tetragonal VAl₃ (I4/mmm), carbon–vacancy complex (Cᵢ–Vac_{Al}), Al vacancy at Wyckoff 2b, D0_22 structure by PBEsol + defect scattering theory (remark: not checked against measurements; only the initial slope, as a whole at.% may add far less) → direction-averaged residual resistivity per atomic percent in the dilute limit 61.5 μΩ cm per at.%
monoclinic ZrO₂ (P2₁/c), zirconium-site gold (Au_{Zr}), total spin moment of 0 μB in the +1 charge state and 1 μB in the 0 charge state by HISS (remark: one charge is never the lowest (negative U); one vibration describes it poorly; such values missed their lab check) → effective phonon energy at charge +1, +1/0 configuration coordinate 95 meV, Huang-Rhys parameter for charge state 0, from the relaxed geometry of charge state +1 86, effective phonon energy at charge 0, +1/0 configuration coordinate 32 meV
pristine Rh(111), Pt atom (in C8H13Pt; bonded to 7 C) of the adsorbed product of the step Pt(MeCp)Me3 → Pt(MeCp)Me2* + Me*, areal coverage of 1.01 per square nanometer by r²SCAN on r²SCAN+rVV10 geometries (remark: the product may have lower forms) → ground-state Bader charge of Pt 0.37 e, on-site spin magnetic moment μ_s of Pt (ground state, no core hole) 0.40 Bohr magnetons
monoclinic HfO₂ (P2₁/c), aluminum–tantalum complex (Al_{Hf}–Ta_{Hf}), charge -1, spin 1/2, about C1 symmetry, nucleus: O with 1 Al at 2.10 Å, 2 Hf at 2.15 to 2.36 Å and 1 Ta at 2.23 Å, 2.23 Å from the atom with the most spin by DD-PBE0 on HSE06 geometries → a_iso(¹⁷O) 0.36 MHz, anisotropic part b of the ¹⁷O hyperfine interaction (A∥ = a_iso + 2b) -3.50 MHz, ¹⁷O nuclear quadrupole coupling e²Qq/h 1.66 MHz, Voronoi spin population of the atom 0.031 electrons
amorphous In-Ga-Zn oxide (In:Ga:Zn = 2:1:3), Zn atom (bonded to 4 O at 1.88 to 2.23 Å), defect-free, quenched sample 4 by r²SCAN with semicore states (remark: such values missed their lab check; a learned potential made the glass) → ⁶⁷Zn quadrupole coupling constant (C_Q) 28.5 MHz
cubic Al₂Pt (Fm3̄m), iodine interstitial defect (Iᵢ), I kicks out one Pt and occupies its site, HI and H₂ partial pressures of 1 bar each, neglecting compound formation by r2SCAN meta-GGA (remark: not checked against measurements; the lowest interstitial has a host atom off its site, which may take a high barrier to reach; in the undisturbed crystal it would dissolve less, bind to vacancies much more strongly and perhaps move faster) → log10 of the iodine solubility (atoms per host atom) at 100 °C -37.1, log10 of the iodine solubility (atoms per host atom) at 400 °C -22.6, log10 of the iodine solubility (atoms per host atom) at 800 °C -15.8
AlN in the zinc blende structure with P on 4.17% of anion sites, Al₄₈P₂N₄₆ cell at its equilibrium lattice parameters by GGA-PBEsol (remark: not checked against measurements) → relative energy (wurtzite phase = 0) 50.3 meV per formula unit
4-atom Ni cluster on TiN(111) capped by 1 ML F occupying the N sites of the following layer, most stable cluster geometry obtained, surface reaction not included by RPBE (remark: the same calculation in r2SCAN+rVV10 missed its lab check; rests on an intact structure that is metastable against reacting with the surface; a cluster changed between flat and heaped in this method; an idealized termination; the flat form isn't level) → E_b/n relative to isolated adatoms (positive = attractive) 1.14 eV, ΔE for detaching one adatom to infinite separation on the surface 1.97 eV, E/atom above the bulk metal 2.18 eV, per-atom atomisation energy of the adsorbed cluster into gas-phase atoms, leaving the clean slab 1.95 eV, binding energy relative to separate adsorbed clusters of 2 and 2 atoms (positive if bound) 2.60 eV
surface reaction SiCl(CH₃)₃_ads → SiCl(CH₃)₂_ads + CH₃_ads over Cu(111) by RPBE//rev-vdW-DF2 (remark: a lower path, on which other bonds change too, may exist; only an estimate, as no saddle converged) → apparent activation barrier, referenced to the gas-phase reactant 2.41 eV
a-InGaO (In:Ga = 1:1), O atom (bonded to 1 In and 2 Ga; 3.24 Å from the defect) at an O vacancy (charge +2; the missing O was bonded to 1 In and 2 Ga; nearest metals Ga at 2.2 Å, Ga at 2.3 Å, In at 2.5 Å, Ga at 2.8 Å and Ga at 3.6 Å) by r2SCAN meta-GGA (remark: not checked against measurements; a learned potential made the glass; without the cell's charged background, about 0.2 eV higher per unit of positive charge; with the core hole its sign may differ) → initial-state ΔBE(O 1s) vs. the O mean in the defect-free film 0.51 eV, O 1s binding energy shift in the initial-state approximation, relative to the same atom without the defect 0.28 eV
interstitial oxygen near the interface between Al₂O₃ and Si(001), 0.6 Å into the Si from interface 2, the lower (001) face of Si against Al2O3, bonded to 2 Si at charge 0, bonded to 2 Al at charge -2 by HISS (remark: one site in one model; shallow levels aren't counted) → stable defect charge state q from VBM to CBM of Si 0.00 e
reaction Ru(EtCp)(dmpd)* → Ru(dmpd)* + (EtCp)* on Ru(10-15) precovered with 1.2 (EtCp) per nm², 1.69 nm² cell, dmpd: 2,4-dimethylpentadienyl by harmonic transition-state theory on r²SCAN+rVV10//rev-vdW-DF2 (remark: the same calculation in rev-vdW-DF2 missed its lab check on clean surfaces' barriers; the barrier may be far too high, as the path may not begin at the reactant's lowest pose; the saddle is mainly another motion than the bond's breaking; may be too fast, as any rise to the separated fragments isn't counted) → 200 °C forward rate constant, log10(k/s⁻¹) 0.9, 300 °C forward rate constant, log10(k/s⁻¹) 2.7, 400 °C forward rate constant, log10(k/s⁻¹) 4.0, log10 of the reactive sticking probability at 300 °C, assuming no blocking by the layer 0.0
HfO₂:Gd (Pca2₁, 12.5% cation-site substitution, 3.12% of O sites vacant for charge balance), epitaxially strained to the (001) plane of the polar phase at +2% biaxial strain, in its own lowest-energy orientation, single Hf₂₈Gd₄O₆₂ SQS by HSE06 on r²SCAN+rVV10 geometries (remark: not checked against measurements) → energy relative to the polar orthorhombic Pca2_1 film -11.8 meV per formula unit
gaseous BH3, name: borane by binary-encounter-Bethe (BEB) theory on Hartree-Fock orbitals with an ωB97M-V threshold (remark: this method missed its lab check) → total electron ionization (EI) cross-section maximum 3.24 Å²
Zn-O bond-breaking reaction between H₃PO₄ and Zn(OH)(H₂O)₂-OZn(OH)(H₂O)₂ in water (model cluster for oxides of In, Ga, Zn or Sn, including IGZO and ITO), 3 extra explicit H2O, [etchant] = 1 M, incoming ligand coordinates to the metal first by LC-ωPBE-D3(BJ)/SMD//B3LYP-D4 (remark: this method missed its lab check; the change with temperature is unreliable; the metal has fewer neighbors than in many solids, so may react far more easily than its film; the metal may hold too few waters; ωB97M-V's barriers on metals are below measured ones; forms with a further bridge, which can be much lower, were left out) → log10 of the reaction rate per bond in 1/s from the Eyring equation at 80 °C with 1 M etchant 8.6, log10 of the reaction rate per bond in 1/s from the Eyring equation at 160 °C with 1 M etchant 9.5
α-quartz SiO2 (P3221), Ge on Si's site next to interstitial Na, charge 0, spin 1/2, about C1 symmetry, nucleus: Na with 6 O at 2.19 to 2.41 Å, part of the defect, 2.76 Å from the atom with the most spin by PBEsol on HSE06 geometries (remark: this charge is never the stable one) → sodium-23 electric quadrupole coupling constant eQV_zz/h -3.58 MHz, Voronoi spin population of the atom 0.002 electrons